First-principles data

RPBE at r2SCAN's lattice gives a defect pair of a fluorine-for-oxygen substitution and a hydrogen interstitial in α-quartz SiO₂ (#154) (C1-symmetric defect with net charge 0) a H-Si bond distance at the defect site of 1.444 angstrom and a F-Si bond distance at the defect site of 1.599 angstrom.

PBEsol at r2SCAN's lattice gives Se on Si's site next to interstitial H in diamond cubic Si (Fd-3m) (charge 0, C3v symmetry) a bond length r(H–Si) at the defect centre (64-site cell, one-point Brillouin-zone sampling) of 1.557 angstrom.

r2SCAN predicts that a defect pair of an oxygen-on-nitrogen antisite defect and a hydrogen interstitial in sinoite (Si₂N₂O) (C1-symmetric defect with net charge 0) has a H-Si bond distance at the defect site of 1.460 angstrom, an average distance between the defect O atom and 2 neighboring Si atoms of 1.635 angstrom and a total spin moment m_spin of 0 μ_B.

PBEsol at r2SCAN's lattice gives a defect pair of a sulfur-for-carbon substitution and a hydrogen interstitial in 4H-SiC (4H polytype, charge state +1, point group Cs) a minimum H-Si bond distance at the defect site of 1.528 angstrom.